DFT results

Compound	Space group	System	Theory	Remark	Result
triclinic WCuO4	P-1, no. 2	-	HISS	not the ground state	magnetic moment 0.2 μB/atom
ordered In0.4Al0.6P	R3m, no. 160	-	r²SCAN	-	calculated direct gap E_g,dir 2.112 eV
Al3Ag4	I4mm, no. 107	Sn-for-Al substitution (site 3 of 3), site fraction 1/15	HSEsol	-	mean density of states in a window of roughly ±0.4 eV centred on E_F 0.293 states/eV per atom
TaNb3V2C3	P3m1	-	HSE	-	mean density of states in a window of roughly ±0.4 eV centred on E_F 0.307 states/eV per atom
AuBaO2	R-3m, no. 166	-	SevenNet-0 (machine-learned potential)	doubtful: it relaxed to a cell whose proportions differ from the given one's by over 8%	ΔH_f -1.4 eV per atom
VMnRbBr6	P312, no. 149	(11-20) slab, film 10.0 angstroms in thickness	r²SCAN	-	avg. NN distance r_NN 2.587 Å; z_max − z_min of the slab's atomic positions 10.11 Å; min. internuclear distance 2.368 Å
TlLiKSb	R3m, no. 160	(11-20) slab, film 9.4 angstroms in thickness	HSE	-	calculated direct gap E_g,dir 1.037 eV
AlCoMn2	F-43m, no. 216	Li-for-Mn substitution (next to 4 Co and 4 Mn), site fraction 1/16	r2SCAN+rVV10	-	calculated HOMO-LUMO energy gap ΔE_HL 0.000 eV